Computed values

fluorite-type purple plague, Au-site Ru, substituted fraction x = 1/8 | BEEF-vdW | density of states within about 0.4 eV of the Fermi level: 0.355 states/eV per atom
Pt2NiCu9 (Cmmm) | rMS-RPBEl | density of states within about 0.4 eV of the Fermi level: 0.615 states/eV per atom
LaAl (Cmcm), Al-site Cd (10-fold site), substituted fraction x = 1/16 | r²SCAN+SOC | density of states within about 0.4 eV of the Fermi level: 0.620 states/eV per atom
WCrB (Immm), neutral vacant W site, 30-atom supercell | N12 | density of states within about 0.4 eV of the Fermi level: 0.576 states/eV per atom
L12 TiPd3 (Pm-3m), Ti-site Sn, substituted fraction x = 1/8 | r²SCAN (remark: doubtful: the average over energy may be far from the value at the Fermi level itself, and can even change the other way) | density of states within about 0.4 eV of the Fermi level: 0.534 states/eV per atom
Mg3Zr (P63/mmc) | AM05 | density of states within about 0.4 eV of the Fermi level: 0.680 states/eV per atom
Hf3TiSe8 (R-3m) | rev-vdW-DF2 | density of states within about 0.4 eV of the Fermi level: 0.196 states/eV per atom
CrHfCN (P4/mmm), Hf-site Pb, substituted fraction x = 1/8 | PBEsol | density of states within about 0.4 eV of the Fermi level: 0.393 states/eV per atom | net spin moment of the cell: 0.000 μB | largest spin moment on one atom: 2.218 μB